Computed values

formula  space group  system  theory  conduction band minimum below the vacuum level [eV]
tetragonal AgLaOS  P4/nmm, No. 129  (100)-oriented surface, 16.4 Å thick film  HSE06+D3(BJ)-ATM  2.5
rhombohedral ordered Ge0.25Si0.75  R3m, No. 160  (11-20)-oriented surface, 7.8 Å film with H-terminated surfaces  PBEsol  3.5